compound; symmetry; functional; calculated Eg (direct) [eV]
sodium lanthanum oxide (NaLaO2); Pnma; DFT-HSE06; 5.57